| Compound | Method | Remark | Result |
|---|---|---|---|
| single Sb adatom on 4H-SiC(0001) with one H bonded to each top Si atom | r2SCAN+rVV10 | it has partly or wholly broken a bond of the surface | d(ad–H), shortest, most stable site 1.71 Å; height above the topmost atom of the clean surface at the most stable adsorption site 1.17 Å; Bader charge in the ground-state adsorption site 0.32 e; absolute Hirshfeld spin moment of the adatom at its most stable site 0.81 μB |
| isolated Sb atom on Ru(0001) precovered with 1 ML of fcc-site H | r2SCAN+rVV10 | - | minimum adatom–H distance at the TS of the lowest-barrier hop 2.41 Å; zTS − z_top(clean) for the lowest-barrier hop 1.16 Å; Bader charge at the saddle point of the lowest-barrier hop 0.40 e; unsigned Hirshfeld spin moment of the adatom in the transition state for the easiest hop 0.00 μB |